Simulation summary

According to r2SCAN, NbSi2 on Ge(110) has an interface energy of 1.28 J/m².
At the r2SCAN level, the TiSi–Si(110) interface, with interfacial Bi shows an interface energy of 1.42 J/m².